{"compound": "monoclinic ordered In0.5Ga0.5", "space_group": "C2/m", "method": "PBEsol", "shortest interatomic distance involving Ga [Å]": 2.961}
{"compound": "YGaO3", "space_group": "C2/m", "method": "r2SCAN", "shortest interatomic distance involving Ga [Å]": 1.832}